First-principles data

Crystal  Case  Method  Remark  Result
clean Cu(111)  Si atom (bonded to 3 O and C) of intact adsorbed Si(nPr)(OMe)3, coverage 0.67 × 10¹⁴ cm⁻²  RPBE ΔSCF on r²SCAN+rVV10 geometries  its lab check passed, but had no case like this  Si 2p3/2 BE (vs. EF, one-point calibration to experiment) 102.32 eV
amorphous phase of In-Ga-Zn-O with 3:1:2 cation stoichiometry  O atom (bonded to 3 In and 1 Zn; 2.72 Å from the defect) at interstitial H (charge -1; as a hydroxyl; nearest metals Zn at 2.4 Å, Zn at 2.4 Å, Zn at 2.5 Å, In at 2.8 Å and In at 2.9 Å)  HSE06 on r²SCAN geometries  such values missed their lab check; a learned potential made the glass; metals trap two of the electrons, and in HSE06 such forms are almost never as stable as charge +1  ¹⁷O NMR quadrupolar coupling parameter C_Q 2.04 MHz
cyclo[CH(SiI)CHCHCHCH]* ⟶ (Cp)* + SiI* on NiSi2(111) with Si termination  -  rev-vdW-DF2  not checked against measurements  ΔE_rxn (species adsorbed separately) 0.21 eV
reaction Ir(C2H4)(acac)* → Ir(acac)* + C2H4* on Ir(211)  acac: acetylacetonate  harmonic transition-state theory on rev-vdW-DF2  this method missed its lab check on barriers; DFT didn't follow the whole path  log10 kf(200 °C) in s⁻¹ 9.9; log10 kf(300 °C) in s⁻¹ 10.4; log10 kf(400 °C) in s⁻¹ 10.7; log10 kb (s⁻¹ per site, unit coverages) at 300 °C 7.5
surface of dried amorphous SiO2, with exposed Si atoms under strain and 1.4 free OH per square nanometre  C atom (in CH3AlCl; bonded to 3 H and Al) of reacted AlMe2Cl (split into CH3AlCl (on O) and CH3 (on Si)), coverage 0.69 × 10¹⁴ cm⁻²  PBEsol ΔSCF on r²SCAN+rVV10 geometries  not checked against measurements; one small patch, and a learned potential made the glass; the surface is metastable, as it has a lower form; other products may be lower  C 1s binding energy shift relative to C bonded to 3 H and Al in gas-phase AlMe2Cl 0.09 eV
the gas-phase dissociative electron attachment e⁻ + ZrCl4(PH3) → ZrCl3(PH3) + Cl⁻  -  PBE0-D3(BJ)//ωB97X-D3(BJ)  not checked against measurements  0 K thermochemical threshold energy 1.12 eV
gas-phase reaction HfCl2(OiPr)2 → HfCl2(OiPr) + OiPr  -  a collision-limit estimate on ωB97M-V//PBE0-D3(BJ)  not checked against measurements  log10(k∞,max/s⁻¹) at 200 °C -36.8; log10(k∞,max/s⁻¹) at 300 °C -26.9; log10(k∞,max/s⁻¹) at 400 °C -19.9
dissociation of adsorbed CH3C(C)CH3 into CH3C(C)CH2* and H* on Al-terminated Al3Ti(110)  -  r²SCAN+rVV10//rev-vdW-DF2  not checked against measurements  ΔE_rxn (species adsorbed separately) 0.33 eV